{"formula": "Ta₄Nb₄MnFe", "sg": "Cmmm, no. 65", "case": "+0.8% [010] uniaxial strain", "xc": "r2SCAN meta-GGA", "d_max from Fe to its first coordination shell [Å]": 2.700, "average strain perpendicular to the loading direction [%]": -0.209}
{"formula": "Ca₂FeCo₃Si₂P₂", "sg": "C2, no. 5", "case": "-1.2% (001) biaxial strain", "xc": "r2SCAN meta-GGA", "d_max from Fe to its first coordination shell [Å]": 2.229, "strain component in the direction normal to (001) [%]": 0.498}